DFT results

Ta7W (space group Im-3m), +1.5% biaxial strain in the (001) plane by DFT-PBE → volume 18.1 Å³/atom
B6P (space group R-3m), at 3 GPa by DFT-PBE → volume 8.6 Å³/atom
In₂TeSe (space group P4/mmm, tetragonal) by DFT (LDA) → volume 24.8 Å³/atom
RuCoSi2 (space group P21) by PET-OMat-S (machine-learned potential) → volume 12.1 Å³/atom
Ni₂AgCu₃ (space group Pm, monoclinic) by DFT-PBEsol → volume 12.0 Å³/atom
CuCoPtNi (space group Pmmm, orthorhombic), -0.75% biaxial strain in the (100) plane by DFT (LDA) → volume 11.5 Å³/atom
Sr₂ZrRuO₆ (space group C2/m, monoclinic) by DFT-PBE → volume 13.3 Å³/atom
Yb2SO (space group P4/mmm), -2% biaxial strain in the (001) plane by DFT-PBEsol → volume 16.9 Å³/atom
YGa₂AlN₄ (space group Pm, monoclinic), -0.8% biaxial strain in the (001) plane by PET-OMat-S (machine-learned potential) → volume 12.9 Å³/atom
Mn₃CoB₄ (space group Pm, monoclinic) by WC → volume 8.1 Å³/atom
W₂MoO₉ (space group Cmmm, orthorhombic), +3% uniaxial strain along [001] by DFT-PBE → volume 14.4 Å³/atom
FeCo₂Pt₄ (space group R3̄m, rhombohedral) by EAM (force field) → volume 13.2 Å³/atom